Calculated properties

crystal & system & theory & maximum C–H bond distance in the adsorbate [Å] & C–O bond length in the adsorbate [Å] & O–H bond length in the adsorbate [Å] \\
\hline
CH$_{3}$OH adsorbed on Ru(0001) with a precoverage of 2.0 CH$_{2}$CHCHCH$_{2}$ nm⁻² & slab cell with a surface area of 1.02 nm² & rev-vdW-DF2 & 1.11 & 1.44 & 0.99 \\